Calculated properties

Formula	Case	Method	Remark	Result
amorphous InGaZnO4 (cooled at 3 K/ps)	O atom (neighbours Ga at 1.80 Å (which has 3 O), Ga at 1.87 Å (4 O), In at 2.37 Å (5 O); 2.24 Å from the defect) at an O vacancy (charge +1; the missing O was bonded to 2 In, 1 Ga and 1 Zn; nearest metals Ga at 1.6 Å, Zn at 2.0 Å, In at 2.1 Å, In at 2.5 Å and Zn at 3.3 Å)	LAK on r2SCAN geometries	a learned potential made the glass; this form is never the stable one in HSE06	net s spin on the atom (in its PAW sphere) 0.005 electrons; net p spin on the atom (in its PAW sphere) 0.061 electrons
amorphous Ga-Zn oxide (Ga:Zn = 1:1)	Zn atom (neighbours O at 1.85, 1.95 and 1.96 Å; nearest metal Ga at 3.01 Å; 2.14 Å from the defect) at an O vacancy (charge +1; the missing O was bonded to 1 Ga and 2 Zn; nearest metals Ga at 1.7 Å, Zn at 2.0 Å, Zn at 2.1 Å, Zn at 2.9 Å and Zn at 3.8 Å)	HSE06 on r2SCAN geometries	a learned potential made the glass; this form is never the stable one in HSE06	net s spin on the atom (in its PAW sphere) 0.001 electrons; net p spin on the atom (in its PAW sphere) 0.011 electrons; net d spin on the atom (in its PAW sphere) 0.012 electrons
gallium zinc oxide (amorphous, 5 Ga per 1 Zn)	H atom (neighbours Ga at 1.71 Å (which has 4 O), Ga at 1.84 Å (3 O); nearest O at 2.47 and 2.60 Å) at an O vacancy holding one H (charge 0; as H on metal; the missing O was bonded to 3 Ga; nearest metals Ga at 1.7 Å, Ga at 1.9 Å, Ga at 2.1 Å, Ga at 3.4 Å and Ga at 3.5 Å)	LAK on r2SCAN geometries	a learned potential made the glass; it may ionize in a larger cell; this form is never the stable one in HSE06	net s spin on the atom (in its PAW sphere) 0.036 electrons
amorphous oxide with a metal composition of In:Ga:Zn = 1:2:1	In atom (neighbours O at 2.07, 2.08, 2.36, 2.39 and 2.39 Å; nearest metal Ga at 3.05 Å; 2.01 Å from the defect) at an O vacancy (charge +1; the missing O was bonded to 1 In and 2 Ga; nearest metals Ga at 1.7 Å, In at 2.0 Å, Ga at 2.4 Å, Zn at 2.7 Å and Ga at 3.6 Å)	HSE06 on r2SCAN geometries	a learned potential made the glass; this form is never the stable one in HSE06	net s spin on the atom (in its PAW sphere) 0.047 electrons; net p spin on the atom (in its PAW sphere) 0.042 electrons; net d spin on the atom (in its PAW sphere) 0.011 electrons
amorphous oxide with a metal composition of In:Ga:Zn = 1:3:6	Ga atom (neighbours O at 1.83, 1.84 and 1.92 Å; nearest metal Ga at 2.95 Å; 1.56 Å from the defect) with the most spin in its sphere at an O vacancy (charge +1; the missing O was bonded to 2 Ga and 1 Zn; nearest metals Ga at 1.5 Å, Ga at 1.6 Å, Zn at 3.0 Å, Zn at 3.1 Å and Zn at 3.5 Å)	LAK on r2SCAN geometries	a learned potential made the glass; this form is never the stable one in HSE06	net s spin on the atom (in its PAW sphere) 0.078 electrons; net p spin on the atom (in its PAW sphere) 0.084 electrons; net d spin on the atom (in its PAW sphere) 0.010 electrons
amorphous oxide with a metal composition of In:Ga:Zn = 2:3:1	In atom (neighbours O at 2.11, 2.12, 2.16, 2.16 and 2.21 Å; nearest metal Ga at 3.02 Å; 2.36 Å from the defect) at an O vacancy holding two H (charge +1; as H2; the missing O was bonded to 1 In, 2 Ga and 1 Zn; nearest metals Ga at 2.1 Å, Ga at 2.3 Å, In at 2.4 Å, Zn at 2.8 Å and Ga at 3.4 Å)	HSE06 on r2SCAN geometries	a learned potential made the glass; this form is never the stable one in HSE06	net s spin on the atom (in its PAW sphere) 0.019 electrons; net p spin on the atom (in its PAW sphere) 0.016 electrons; net d spin on the atom (in its PAW sphere) 0.007 electrons
amorphous-phase Ga2O3	O atom (neighbours Ga at 1.86 Å (which has 4 O), Ga at 1.93 Å (5 O), Ga at 2.02 Å (5 O); 2.68 Å from the defect) at an O vacancy holding one H (charge 0; as H on metal; the missing O was bonded to 3 Ga; nearest metals Ga at 1.4 Å, Ga at 1.8 Å, Ga at 2.6 Å, Ga at 3.4 Å and Ga at 3.5 Å)	DFT (r2SCAN)	a learned potential made the glass; this form is never the stable one in HSE06	net s spin on the atom (in its PAW sphere) 0.010 electrons; net p spin on the atom (in its PAW sphere) 0.118 electrons
indium zinc oxide (amorphous, 2 In per 1 Zn)	O atom (neighbours Zn at 1.93 Å (which has 4 O), Zn at 2.00 Å (4 O), Zn at 2.02 Å (4 O), In at 2.33 Å (6 O); 3.11 Å from the defect) at an O vacancy (charge +1; the missing O was bonded to 2 In and 2 Zn; nearest metals In at 1.8 Å, Zn at 2.3 Å, Zn at 2.6 Å, In at 2.6 Å and Zn at 3.3 Å)	LAK on r2SCAN geometries	a learned potential made the glass; it may ionize in a larger cell; this form is never the stable one in HSE06	net s spin on the atom (in its PAW sphere) 0.007 electrons; net p spin on the atom (in its PAW sphere) 0.090 electrons